Simulation summary

Within ωB97M-V/SMD//B3LYP-D4, HF₂⁻/NH₄⁺ etching of the Ge-H bond of GeH₃-H in water (3 additional explicit water molecules, 1 M preassociated etchant, direct pathway without adduct formation) (remark: this method missed its lab check) is found to have a relative Gibbs energy of the pre-reactive complex (25 °C, separated reactants as zero) of 29.5 kJ/mol, a Gibbs energy of the activated complex minus that of the isolated reactants at 25 °C (Ge–F formation and Ge–H rupture with transfer of hydrogen) of 127.5 kJ/mol and a free energy of the product complex with respect to the isolated reactants at 25 °C of 14.1 kJ/mol.

Within LC-ωPBE-D3(BJ)/SMD//B3LYP-D4, the tin silicate model compound Si(OH)₃-OSn(OH)₃ undergoing Si–O cleavage by OH⁻ in aqueous medium (3 additional explicit water molecules, 1 M etchant, associative mechanism) (remark: this method missed its lab check; includes the metal's uptake of water; the metal may hold too few waters; forms with a further bridge, which can be much lower, were left out) is found to have a relative Gibbs energy of the pre-reactive complex (25 °C, separated reactants as zero) of -93.8 kJ/mol, a first transition-state free energy with respect to infinitely separated reactants (silicon–oxygen bond formation and hydrogen transfer, 25 °C) of -22.8 kJ/mol, a Gibbs free energy change for forming the intermediate adduct from the separated reactants at 25 °C of -47.8 kJ/mol, a ΔG of TS2 vs. separated reactants (Si–O cleavage, 25 °C) of -35.6 kJ/mol and a free energy of the product complex with respect to the isolated reactants at 25 °C of -79.6 kJ/mol.

Within r2SCAN-D4/SMD//B3LYP-D4, HF₂⁻-induced splitting of the Ti–N bond in the oxidized titanium nitride surface model Ti(OH)₃-NHTi(OH)₃ under aqueous conditions (3 additional explicit water molecules, 1 M etchant, pathway in which the metal first binds the incoming group) (remark: this method missed its lab check; includes the metal's uptake of water; the metal may hold too few waters; forms with a further bridge, which can be much lower, were left out) is found to have a relative Gibbs energy of the pre-reactive complex (25 °C, separated reactants as zero) of -28.5 kJ/mol, a ΔG‡(TS1) vs. separated reactants (Ti–F formation, 25 °C) of -27.1 kJ/mol, a Gibbs free energy of the first intermediate (bond intact, new non-water ligand on the metal) relative to the separated reactants at 25 °C of -58.3 kJ/mol, a Gibbs free energy of TS2 (Ti–F bond formation) relative to the separated reactants at 25 °C of -49.6 kJ/mol and a relative Gibbs energy of TS3 (Ti-N scission, 25 °C, separated reactants = 0) of -77.0 kJ/mol.

the F⁻-mediated scission of Si-N in SiF₂-NH of ring SiF₂NH(SiH₂NH)₃ (cluster model for silicon nitride) in water (3 additional explicit water molecules, 1 M etchant, associative mechanism) was studied in ωB97M-V/SMD//B3LYP-D4 (remark: this method missed its lab check), where its relative Gibbs energy of the pre-reactive complex (25 °C, separated reactants as zero) equals 24.3 kJ/mol, its first transition-state free energy with respect to infinitely separated reactants (silicon–oxygen bond formation and hydrogen transfer, 25 °C) equals 51.1 kJ/mol, its ΔG for forming the first intermediate, an adduct, from the separate reactants at 25 °C equals 27.2 kJ/mol, its ΔG(separated reactants → TS2) at 25 °C (H transfer) equals 36.2 kJ/mol, its G(INT2, adduct) − G(separated reactants) at 25 °C equals 13.3 kJ/mol and its ΔG(INT3, adduct) vs. separated reactants at 25 °C equals 13.1 kJ/mol.

the aqueous cleavage of the Si-N bond of Si(OH)3-NH2 (a cluster model of silicon nitride) by HF2⁻ (1 further explicit water, etchant at 1 mol/L, associative path) was studied in PBE0-D3(BJ)/SMD//B3LYP-D4 (remark: this method missed its lab check; with so few waters the separated reactants lie too high, so the etchant seems too reactive), where its relative Gibbs energy of the pre-reactive complex (25 °C, separated reactants as zero) equals 6.1 kJ/mol, its first transition-state free energy with respect to infinitely separated reactants (silicon–fluorine bond formation and hydrogen transfer, 25 °C) equals 53.2 kJ/mol, its ΔG for forming the first intermediate, an adduct, from the separate reactants at 25 °C equals 27.5 kJ/mol, its Gibbs free energy of TS2 (2 H transfers) relative to the separated reactants at 25 °C equals 39.2 kJ/mol, its G(INT2, adduct) − G(separated reactants) at 25 °C equals -13.8 kJ/mol and its relative Gibbs energy of TS3 (Si-N scission, 25 °C, separated reactants = 0) equals -1.9 kJ/mol.

the reaction SiH₂(GeH₃)-GeH₃ + HF + CH3COOH (aq, Si-Ge cleavage, SiGe cluster model) (associative reaction path, 1 M etchant as a preformed complex, 3 added explicit waters) was studied in ωB97M-V/SMD//B3LYP-D4 (remark: this method missed its lab check), where its relative Gibbs energy of the pre-reactive complex (25 °C, separated reactants as zero) equals 30.1 kJ/mol.

acid-mediated (H₃O⁺) hydrolytic scission of the Si–O bond in aqueous Si(OH)₃-OTi(OH)₃ (a molecular model of titanium silicate) (3 additional explicit water molecules, 1 M etchant, associative mechanism) was studied in LC-ωPBE-D3(BJ)/SMD//B3LYP-D4 (remark: this method missed its lab check; includes the metal's uptake of water; the metal may hold too few waters; forms with a further bridge, which can be much lower, were left out), where its relative Gibbs energy of the pre-reactive complex (25 °C, separated reactants as zero) equals -3.3 kJ/mol, its first transition-state free energy with respect to infinitely separated reactants (silicon–oxygen bond formation and hydrogen transfer, 25 °C) equals 47.1 kJ/mol, its Gibbs free energy change for forming the intermediate adduct from the separated reactants at 25 °C equals 40.2 kJ/mol, its ΔG of TS2 vs. separated reactants (Si–O cleavage, 25 °C) equals 48.0 kJ/mol and its free energy of the product complex with respect to the isolated reactants at 25 °C equals 17.4 kJ/mol.

Within ωB97M-V/SMD//B3LYP-D4, the oxidation of the Si–H bond in SiH(OH)₂-H by peracetic acid in aqueous solution (1 M etchant, +3 explicit H2O, multi-step oxidation) (remark: this method missed its lab check) is found to have a relative Gibbs energy of the pre-reactive complex (25 °C, separated reactants as zero) of 16.1 kJ/mol, a ΔG‡(TS1) relative to separated reactants (Si–O formation + 3 H transfers, 25 °C) of 70.8 kJ/mol, a ΔG for forming the first intermediate, an adduct, from the separate reactants at 25 °C of 37.4 kJ/mol, a G(INT2, adduct) − G(separated reactants) at 25 °C of 63.4 kJ/mol, a Gibbs energy of the third transition state relative to the separated reactants (H-O forms, Si-H breaks and O-O breaks, 25 °C) of 99.5 kJ/mol and a free energy of the product complex with respect to the isolated reactants at 25 °C of -440.3 kJ/mol.

Within ωB97M-V/C-PCM//B3LYP-D4, Ge-H bond oxidation by H₂SO₅ in water (SiGe cluster model Ge(SiH₃)₃-H) (3 more explicit waters, c(etchant) = 1 mol/L, etchant preassembled, oxidation in one step) (remark: this method missed its lab check) is found to have a relative Gibbs energy of the pre-reactive complex (25 °C, separated reactants as zero) of 35.7 kJ/mol and a free energy of the product complex with respect to the isolated reactants at 25 °C of -354.7 kJ/mol.

the oxidative attack of HO₂⁻ on the Si-C bond of Si(OSiH₃)₂(OH)-CH₃ (a low-k organosilicate cluster model) in aqueous solution (1 M etchant, +3 explicit H2O, multi-step oxidation) was studied in r2SCAN-D4/SMD//B3LYP-D4 (remark: this method missed its lab check), where its relative Gibbs energy of the pre-reactive complex (25 °C, separated reactants as zero) equals -11.1 kJ/mol, its ΔG‡(TS1) vs. separated reactants (Si–O formation, 25 °C) equals 34.4 kJ/mol, its Gibbs free energy change for forming the intermediate adduct from the separated reactants at 25 °C equals 20.6 kJ/mol, its Gibbs energy of the second transition state relative to the separated reactants, C–O forms, Si–C breaks, O–O breaks and H transfer, 25 °C equals 66.2 kJ/mol and its free energy of the product complex with respect to the isolated reactants at 25 °C equals -343.5 kJ/mol.

aqueous Si–N bond cleavage in Si(OH)₂F-NHSiH₃ (Si3N4 cluster model) by H2O with the assistance of H₃PO₄ (3 additional explicit water molecules, 1 M etchant, associative mechanism) was studied in ωB97M-V/SMD//B3LYP-D4 (remark: this method missed its lab check), where its relative Gibbs energy of the pre-reactive complex (25 °C, separated reactants as zero) equals 14.4 kJ/mol.

the aqueous oxidation of the Ge-Ge bond of GeH3-GeH3 (a cluster model of germanium) by ClO⁻ (one-step oxidation, [etchant] = 1 M, 3 extra explicit H2O) was studied in r2SCAN-D4/SMD//B3LYP-D4 (remark: this method missed its lab check), where its relative Gibbs energy of the pre-reactive complex (25 °C, separated reactants as zero) equals 31.9 kJ/mol, its Gibbs energy of the transition state relative to the separated reactants (2 Ge-O bonds form, Ge-Ge breaks and O-Cl breaks, 25 °C) equals 86.8 kJ/mol and its free energy of the product complex with respect to the isolated reactants at 25 °C equals -302.0 kJ/mol.

the wet-etch step in which aqueous OH⁻ breaks the Ge-O bond of the SiGe oxide model Ge(OH)₃-OSiH₃ (etchant 1 mol dm⁻³, 1 additional explicit solvent water, associative mechanism) was studied in PBE0-D3(BJ)/SMD//B3LYP-D4 (remark: this method missed its lab check; with so few waters the separated reactants lie too high, so the etchant seems too reactive), where its relative Gibbs energy of the pre-reactive complex (25 °C, separated reactants as zero) equals -30.3 kJ/mol, its ΔG‡(TS1) relative to separated reactants (Ge–O formation + 2 H transfers, 25 °C) equals 2.1 kJ/mol, its Gibbs free energy change for forming the intermediate adduct from the separated reactants at 25 °C equals -46.8 kJ/mol, its ΔG of TS2 vs. separated reactants (Ge–O cleavage, 25 °C) equals -21.1 kJ/mol and its free energy of the product complex with respect to the isolated reactants at 25 °C equals -40.1 kJ/mol.

Within ωB97M-V/C-PCM//B3LYP-D4, aqueous-phase scission of the silicon–oxygen bond in SiH(GeH₃)₂-OH (a molecular model for SiGe) by the HF₂⁻ ion (3 additional explicit water molecules, 1 M etchant, associative mechanism) (remark: this method missed its lab check) is found to have a relative Gibbs energy of the pre-reactive complex (25 °C, separated reactants as zero) of 23.6 kJ/mol, a ΔG‡(TS1) vs. separated reactants (Si–F formation, 25 °C) of 50.2 kJ/mol, a Gibbs free energy change for forming the intermediate adduct from the separated reactants at 25 °C of 28.2 kJ/mol, a ΔG(TS2, Si–O cleavage + 2 H transfers) vs. separated reactants at 25 °C of 48.5 kJ/mol and a free energy of the product complex with respect to the isolated reactants at 25 °C of 1.0 kJ/mol.

the reaction in water of the OH⁻ anion with the silicon nitride model compound SiF₃-N(SiH₃)₂ to break the Si–N bond (no additional explicit waters, 1 M etchant, associative pathway) was studied in LC-ωPBE-D3(BJ)/SMD//B3LYP-D4 (remark: this method missed its lab check; with so few waters the separated reactants lie too high, so the etchant seems too reactive), where its relative Gibbs energy of the pre-reactive complex (25 °C, separated reactants as zero) equals 18.0 kJ/mol, its Gibbs free energy change for forming the intermediate adduct from the separated reactants at 25 °C equals -134.8 kJ/mol, its ΔG(separated reactants → TS2) for Si–N bond cleavage with transfer of hydrogen at 25 °C equals -28.1 kJ/mol and its free energy of the product complex with respect to the isolated reactants at 25 °C equals -106.8 kJ/mol.

the aqueous oxidation of the Ge-Si bond of GeH2(SiH3)-SiH3 (a cluster model of SiGe) by Br2 (3 further explicit waters, etchant at 1 mol/L, one-step oxidation) was studied in ωB97M-V/C-PCM//B3LYP-D4 (remark: this method missed its lab check), where its relative Gibbs energy of the pre-reactive complex (25 °C, separated reactants as zero) equals 62.1 kJ/mol, its Gibbs free energy of the transition state (Ge–Br and Si–Br formation, Ge–Si and Br–Br cleavage) relative to the separated reactants at 25 °C equals 111.9 kJ/mol and its free energy of the product complex with respect to the isolated reactants at 25 °C equals -244.5 kJ/mol.

the aqueous cleavage of the Si-H bond of Si(OH)3-H by water (helped by H3PO4) (3 further explicit waters, etchant at 1 mol/L, associative path) was studied in PBE0-D3(BJ)/SMD//B3LYP-D4 (remark: this method missed its lab check), where its relative Gibbs energy of the pre-reactive complex (25 °C, separated reactants as zero) equals 12.2 kJ/mol, its Gibbs free energy change for forming the intermediate adduct from the separated reactants at 25 °C equals 60.8 kJ/mol, its Gibbs free energy of TS2 (Si–H cleavage and 4 H transfers) relative to the separated reactants at 25 °C equals 93.0 kJ/mol and its free energy of the product complex with respect to the isolated reactants at 25 °C equals -50.3 kJ/mol.

Within ωB97M-V/SMD//B3LYP-D4, the aqueous oxidation of the Si-B bond of SiH2(OH)-BH3⁻ (a cluster model of boron-doped silicon) by ClO⁻ (one-step oxidation, [etchant] = 1 M, 3 extra explicit H2O) (remark: this method missed its lab check; continuum solvation is poor at so high a charge) is found to have a relative Gibbs energy of the pre-reactive complex (25 °C, separated reactants as zero) of 31.1 kJ/mol, a Gibbs energy of the transition state relative to the separated reactants (Si-O forms, B-O forms, Si-B breaks and O-Cl breaks, 25 °C) of 82.5 kJ/mol and a free energy of the product complex with respect to the isolated reactants at 25 °C of -443.9 kJ/mol.

Within LC-ωPBE-D3(BJ)/SMD//B3LYP-D4, the aqueous cleavage of the Ge-O bond of Ge(OH)3-OGe(OH)3 (a cluster model of GeO2) by H3PO4 (1 further explicit water, etchant at 1 mol/L, associative path) (remark: this method missed its lab check) is found to have a relative Gibbs energy of the pre-reactive complex (25 °C, separated reactants as zero) of -8.2 kJ/mol, a first transition-state free energy with respect to infinitely separated reactants (germanium–oxygen bond formation and hydrogen transfer, 25 °C) of 18.7 kJ/mol, a ΔG for forming the first intermediate, an adduct, from the separate reactants at 25 °C of 14.5 kJ/mol, a G(INT2, adduct) − G(separated reactants) at 25 °C of 10.9 kJ/mol, a Gibbs free energy of TS3 (2 H transfers) relative to the separated reactants at 25 °C of 32.7 kJ/mol and a ΔG(INT3, adduct) vs. separated reactants at 25 °C of 24.6 kJ/mol.

Within ωB97M-V/SMD//B3LYP-D4, the aqueous cleavage of the Si-O bond of Si(OSi(OH)3)F2-OSi(OH)3 (a cluster model of SiO2) by H3PO4 (3 further explicit waters, etchant at 1 mol/L, associative path) (remark: this method missed its lab check) is found to have a relative Gibbs energy of the pre-reactive complex (25 °C, separated reactants as zero) of 9.8 kJ/mol and a Gibbs free energy change for forming the intermediate adduct from the separated reactants at 25 °C of 8.9 kJ/mol.

Within ωB97M-V/C-PCM//B3LYP-D4, the aqueous reaction of water with the ZrO₂ model cluster ZrF₃-OZr(OH)₃ that breaks the Zr–O bond (hydrolysis in pure water, 3 additional explicit water molecules) (remark: this method missed its lab check; includes the metal's uptake of water; the metal may hold too few waters; forms with a further bridge, which can be much lower, were left out) is found to have a relative Gibbs energy of the pre-reactive complex (25 °C, separated reactants as zero) of -160.6 kJ/mol and a Gibbs free energy of activation for Zr–O bond cleavage at 25 °C relative to the separated reactants of -99.0 kJ/mol.

Within ωB97M-V/C-PCM//B3LYP-D4, the aqueous cleavage of the Si-O bond of SiF-O at a corner of the prism Si6O9, on the edge between its two triangles, whose other corners bear H (a cluster model of SiO2) by water (helped by H3PO4) (3 additional explicit water molecules, 1 M etchant, associative mechanism) (remark: this method missed its lab check) is found to have a relative Gibbs energy of the pre-reactive complex (25 °C, separated reactants as zero) of 31.3 kJ/mol, a ΔG‡(TS1) vs. separated reactants (Si–O formation, 25 °C) of 55.4 kJ/mol, a ΔG for forming the first intermediate, an adduct, from the separate reactants at 25 °C of 52.4 kJ/mol, a ΔG(separated reactants → TS2) at 25 °C (H transfer) of 65.9 kJ/mol, a G(INT2, adduct) − G(separated reactants) at 25 °C of 61.7 kJ/mol and a Gibbs free energy at 25 °C of the 3rd activated complex (Si-O bond scission plus 2 hydrogen transfers) minus that of the isolated reactants of 71.3 kJ/mol.

H₃O⁺-mediated acidic hydrolysis of the Si-H bond of SiH₂(SiH₃)-H in water (model of silicon) (with 3 extra water molecules treated explicitly, 1 mol L⁻¹ etchant, direct pathway involving no adduct) was studied in ωB97M-V/C-PCM//B3LYP-D4 (remark: this method missed its lab check; probably too high, as the hydronium must stay beside the bond), where its relative Gibbs energy of the pre-reactive complex (25 °C, separated reactants as zero) equals 40.6 kJ/mol and its ΔG‡ vs. separated reactants (Si–O formation, Si–H cleavage, 2 H transfers, 25 °C) equals 132.8 kJ/mol.

the aqueous-phase hydrolysis of the Si-O linkage by H₃O⁺ in the Si(OH)F₂-OSiH₃ cluster representing SiO₂ (etchant 1 mol dm⁻³, 1 additional explicit solvent water, associative mechanism) was studied in ωB97M-V/SMD//B3LYP-D4 (remark: this method missed its lab check; with so few waters the separated reactants lie too high, so the etchant seems too reactive), where its relative Gibbs energy of the pre-reactive complex (25 °C, separated reactants as zero) equals 30.2 kJ/mol, its ΔG‡(TS1) vs. separated reactants (Si–O formation, 25 °C) equals 60.3 kJ/mol, its ΔG for forming the first intermediate, an adduct, from the separate reactants at 25 °C equals 57.3 kJ/mol, its ΔG(separated reactants → TS2) at 25 °C (H transfer) equals 102.1 kJ/mol, its G(INT2, adduct) − G(separated reactants) at 25 °C equals 81.9 kJ/mol and its G(TS3, Si-O breaking + H transfer) − G(separated reactants) at 25 °C equals 82.0 kJ/mol.

the Si-C hydrolysis step in acidic wet etching of low-k OSG (modeled by the Si(OH)₃-CH₃ cluster) with aqueous H₃O⁺ (no additional explicit H2O molecules, 1 mol/L etchant, direct route without an adduct) was studied in ωB97M-V/SMD//B3LYP-D4 (remark: this method missed its lab check; a structure keeps a stray imaginary mode; with so few waters the separated reactants lie too high, so the etchant seems too reactive), where its relative Gibbs energy of the pre-reactive complex (25 °C, separated reactants as zero) equals -5.7 kJ/mol.

the wet-etch step in which aqueous OH⁻ breaks the Ge-O bond of the SiGe oxide model Ge(OH)F₂-OSiH₃ (3 additional explicit water molecules, 1 M etchant, associative mechanism) was studied in LC-ωPBE-D3(BJ)/SMD//B3LYP-D4 (remark: this method missed its lab check), where its relative Gibbs energy of the pre-reactive complex (25 °C, separated reactants as zero) equals -21.9 kJ/mol, its ΔG‡(TS1) vs. separated reactants (Ge–O formation, 25 °C) equals -9.7 kJ/mol, its ΔG for forming the first intermediate, an adduct, from the separate reactants at 25 °C equals -15.4 kJ/mol, its Gibbs free energy of TS2 (2 H transfers) relative to the separated reactants at 25 °C equals -11.4 kJ/mol, its G(INT2, adduct) − G(separated reactants) at 25 °C equals -87.8 kJ/mol and its ΔG(isolated reactants → TS3) at 25 °C with the Ge-O bond forming in TS3 equals -57.6 kJ/mol.

Within ωB97M-V/SMD//B3LYP-D4, the aqueous cleavage of the Si-O bond of Si(OH)3-OSi(OSiH3)3 (a cluster model of SiO2) by HF with H3O⁺ (3 further explicit waters, etchant at 1 mol/L, its parts already together, associative path) (remark: this method missed its lab check) is found to have a relative Gibbs energy of the pre-reactive complex (25 °C, separated reactants as zero) of 30.6 kJ/mol, a first transition-state free energy with respect to infinitely separated reactants (silicon–fluorine bond formation and hydrogen transfer, 25 °C) of 62.3 kJ/mol, a ΔG for forming the first intermediate, an adduct, from the separate reactants at 25 °C of 34.3 kJ/mol, a G(INT2, adduct) − G(separated reactants) at 25 °C of 33.4 kJ/mol, a relative Gibbs energy of TS3 (Si-O scission, 25 °C, separated reactants = 0) of 36.3 kJ/mol and a free energy of the product complex with respect to the isolated reactants at 25 °C of 30.0 kJ/mol.

the aqueous cleavage of the B-O bond of B(OH)F-OSi(OH)3 (a cluster model of borosilicate glass) by OH⁻ with N(CH3)4⁺ (3 further explicit waters, etchant at 1 mol/L, its parts already together, associative path) was studied in PBE0-D3(BJ)/SMD//B3LYP-D4 (remark: this method missed its lab check), where its relative Gibbs energy of the pre-reactive complex (25 °C, separated reactants as zero) equals -34.2 kJ/mol, its first transition-state free energy with respect to infinitely separated reactants (boron–oxygen bond formation and hydrogen transfer, 25 °C) equals -9.7 kJ/mol, its Gibbs free energy change for forming the intermediate adduct from the separated reactants at 25 °C equals -68.5 kJ/mol, its ΔG of TS2 vs. separated reactants (B–O cleavage, 25 °C) equals -8.9 kJ/mol and its free energy of the product complex with respect to the isolated reactants at 25 °C equals -43.8 kJ/mol.

HF-mediated Si–N bond cleavage in the Si(NH₂)₂(OH)-NHSiH₃ cluster model of SiN_x in water (etchant 1 mol dm⁻³, 1 additional explicit solvent water, associative mechanism) was studied in ωB97M-V/C-PCM//B3LYP-D4 (remark: this method missed its lab check), where its relative Gibbs energy of the pre-reactive complex (25 °C, separated reactants as zero) equals 8.8 kJ/mol, its ΔG‡(TS1) vs. separated reactants (Si–F formation, 25 °C) equals 22.2 kJ/mol, its ΔG for forming the first intermediate, an adduct, from the separate reactants at 25 °C equals -47.8 kJ/mol, its Gibbs free energy of TS2 (2 H transfers) relative to the separated reactants at 25 °C equals 30.6 kJ/mol, its G(INT2, adduct) − G(separated reactants) at 25 °C equals 11.5 kJ/mol and its relative Gibbs energy of TS3 (Si-N scission, 25 °C, separated reactants = 0) equals 16.5 kJ/mol.

Within ωB97M-V/SMD//B3LYP-D4, the aqueous oxidation of the Si-Ge bond of Si(OH)3-GeH3 (a cluster model of SiGe) by H2O2 with F⁻ (3 further explicit waters, etchant at 1 mol/L, its parts already together, multistep oxidation) (remark: this method missed its lab check) is found to have a relative Gibbs energy of the pre-reactive complex (25 °C, separated reactants as zero) of 3.1 kJ/mol, a ΔG‡(TS1) vs. separated reactants (Si–F formation, 25 °C) of 26.2 kJ/mol, a ΔG for forming the first intermediate, an adduct, from the separate reactants at 25 °C of 16.1 kJ/mol, a ΔG of TS2 vs. separated reactants (Si–Ge cleavage, 25 °C) of 27.4 kJ/mol, a second-intermediate free energy referenced to the free reactants (bond broken, entering group bonded to the centre, 25 °C) of -4.2 kJ/mol and a Gibbs energy of the third transition state relative to the separated reactants (Ge-O forms, O-O breaks and H transfer, 25 °C) of 45.0 kJ/mol.

Within ωB97M-V/SMD//B3LYP-D4, the wet-etch step in which H₂O₂ cleaves the Sc-N bond of Sc(OH)₂(H₂O)-NHSc(OH)₂(H₂O), a cluster representing ScN, in water without breaking its own O-O bond (3 additional explicit water molecules, 1 M etchant, pathway in which the metal first binds the incoming group) (remark: this method missed its lab check; includes the metal's uptake of water; the metal may hold too few waters; forms with a further bridge, which can be much lower, were left out) is found to have a relative Gibbs energy of the pre-reactive complex (25 °C, separated reactants as zero) of -70.4 kJ/mol, a first transition-state free energy with respect to infinitely separated reactants (scandium–oxygen bond formation and hydrogen transfer, 25 °C) of -39.3 kJ/mol, a relative Gibbs energy ΔG of the intermediate (bond uncleaved, incoming non-water group bound to the metal, 25 °C, separated reactants as zero) of -90.3 kJ/mol, a ΔG(separated reactants → TS2) for Sc–N bond cleavage with transfer of hydrogen at 25 °C of -34.1 kJ/mol and a free energy of the product complex with respect to the isolated reactants at 25 °C of -144.6 kJ/mol.

Within LC-ωPBE-D3(BJ)/SMD//B3LYP-D4, the attack of aqueous OH⁻ on the SiGe cluster model Si(OH)₃-Si(SiH₃)(GeH₃)₂ with cleavage of the Si–Si bond (3 additional explicit water molecules, 1 M etchant, associative mechanism) (remark: this method missed its lab check) is found to have a relative Gibbs energy of the pre-reactive complex (25 °C, separated reactants as zero) of -12.3 kJ/mol, a first transition-state free energy with respect to infinitely separated reactants (silicon–oxygen bond formation and hydrogen transfer, 25 °C) of 42.1 kJ/mol, a ΔG for forming the first intermediate, an adduct, from the separate reactants at 25 °C of 13.8 kJ/mol, a second-intermediate free energy referenced to the free reactants (bond broken, entering group bonded to the centre, 25 °C) of -24.5 kJ/mol, a TS3 free energy referenced to the free reactants (H transfer, 25 °C) of -8.2 kJ/mol and a free energy of the product complex with respect to the isolated reactants at 25 °C of -92.7 kJ/mol.